Compound, Symmetry, System, Functional, Result
WMo5N6, No. 155, -, r2SCAN meta-GGA, density of electronic states g(E) within roughly 0.4 eV on either side of the Fermi level 0.546 states/eV per atom
SrAgCu2Sb2, P-3m1, "(10-10) surface, 15.2 Å film", DFT (PBEsol), work function 4.43 eV